With HSEsol, we obtain for rhombohedral Ni3Se2 [R32] a calculated band-gap energy of 0.00 eV.

Calculations on an Ag2Te3(010) slab [No. 71] (13.0 Å slab) with HSE yield a calculated band-gap energy of 0.00 eV.